{"compound": "MoPt2-type WPt2", "system": "at 8 GPa", "method": "HISS", "remark": "without LO-TO splitting", "highest-frequency Γ mode without LO–TO splitting [cm^-1]": 209}